Calculated properties

[r²SCAN] ScAlO3 in P21/m: bulk over shear modulus = 2.06, longitudinal sound speed = 8.85 km/s, transverse sound speed = 4.81 km/s, mean sound speed = 5.36 km/s, Debye temperature = 701 K, minimum lattice thermal conductivity = 2.0 W/(m K); vs measured: ScAlO3 (perovskite, Pnma): longitudinal speed of sound 10.08 km/s (isotropic aggregate), transverse speed of sound 5.72 km/s (isotropic aggregate value)
[r²SCAN] BaAgGa2Al in I-4m2 (remark: metallic, and in good metals electrons carry most of the heat): bulk over shear modulus = 1.62, longitudinal sound speed = 4.16 km/s, transverse sound speed = 2.42 km/s, mean sound speed = 2.69 km/s, Debye temperature = 282 K, minimum lattice thermal conductivity = 0.62 W/(m K)